DFT results

RhF$_{3}$ (R$\bar{3}$c), (11$\bar{2}$0) surface plane, t$_{film}$ = 12.2 Å
functional: BLYP
EA: 6.52 eV

Ta2W3 (Fmmm), (010) surface, 4.6 Å film
functional: PBE
remark: doubtful: it includes the strain energy of another functional's geometry
surface energy per unit area: 2.86 J m-2

ZnSiO$_{3}$ (R32), substitutional Cu on the Zn site, on 1 of 8 sublattice sites
functional: LDA
calculated widest gap in the density of states around E$_{F}$: 2.334 eV
calculated highest occupied to lowest unoccupied eigenvalue gap: 0.000 eV

tetragonal GeO$_{2}$, (101) surface plane, t$_{film}$ = 9.6 Å
functional: HSE06@PBE
ionization potential: 8.86 eV